AgFeV2O7 [P-1] by Boltzmann equation in r2SCAN+U (remark: without scattering by spins) -> lattice thermal conductivity anisotropy κ_max/κ_min at 300 K (r2SCAN+U, BTE) 1.08, κ_lat along the lowest-conductivity axis (T = 300 K, BTE, r²SCAN+U) 1.63 W/m-K, κl,avg at T = 300 K from r²SCAN+U 1.70 W/m-K